At the r2SCAN meta-GGA level, CoV2Se4 (space group C2/m) (remark: the magnetic order is undecided) shows a maximum magnetic moment on an individual atom of 2.27 Bohr magnetons, a magnetisation μ0M of 0.00 T and an energy by which FM order is favored over the best competing order of -11 meV per magnetic atom. At the r2SCAN+rVV10 level, RbGe3As3 (space group Pnma) shows a density of 4.80 g cm⁻³, a decomposition energy (negative if stable) of -10 meV atom⁻¹ and a crystal binding energy relative to isolated atoms of 3.43 eV/atom. At the r2SCAN meta-GGA level, the magnesium aluminate spinel(311) surface (remark: may be polar) shows a surface energy γ of 2.0 J m⁻². As measured, MgAl2O4 (spinel, Fd-3m) has a mean surface energy of 1.8 J/m² (surface enthalpy, derived indirectly, oxide melt solution calorimetry). At the r2SCAN meta-GGA level, X2-scandium oxyorthosilicate (remark: without LO-TO splitting) shows a highest Γ-point phonon frequency of 1015 cm^-1. According to r2SCAN meta-GGA, Co9Si4 (space group I4/mcm) has a computed bandgap energy of 0.0 eV. According to r2SCAN meta-GGA, the Ti3Pt7(310) surface (space group C2/m) has an electron work function of 4.6 eV. At the HSE06 hybrid DFT level, yuanjiangite (AuSn) shows a computed bandgap energy of 0.0 eV. When AuSn (P63/mmc) is measured, the band gap is 0 eV (B8_1, a metal, no gap). At the r2SCAN+U level, Mg3InV16O36 (space group I4) shows a density of 4.04 g cm⁻³ and a decomposition energy (negative if stable) of 70 meV atom⁻¹. At the r2SCAN+rVV10 level, NiIn15Sb8P8 (space group C2) shows a density of 5.39 g cm⁻³, a decomposition energy (negative if stable) of 78 meV atom⁻¹, a crystal binding energy relative to isolated atoms of 3.19 eV/atom and a density of states at the Fermi level of 0.19 per eV per atom. According to r2SCAN meta-GGA, Ti5NbC6 (space group C2/m) has a magnetic moment per atom of 0.0 Bohr magnetons per atom. According to PBE0, MgZn7Hf8F48 (space group R-3) has a density of 4.50 g cm⁻³ and a decomposition energy (negative if stable) of 0 meV atom⁻¹. At the the study of a molecule's splitting in DFT (r2SCAN, on a path from the gas that only a learned potential relaxed) level, the Ti2TaMo2(001) surface (space group I4/mmm) (remark: on (001)) shows an energy barrier for dissociating gaseous H2O on the surface (r²SCAN) of 0.00 eV. According to r2SCAN meta-GGA, spinel ZnSc2S4 has a ΔE for the lowest-energy site swap of two unlike atoms of 1.62 eV. At the r2SCAN+rVV10 level, the ScZr2Sb(110) surface (space group P42/mmc) shows a surface energy γ of 1.5 J m⁻². According to r2SCAN meta-GGA, the (110) surface of Pt31IrS32 (space group Immm) (remark: may be polar) has a surface energy γ of 1.1 J m⁻². According to r2SCAN+rVV10, the InGeTe2(10-17) surface (space group R-3m) has a surface energy γ of 0.4 J m⁻².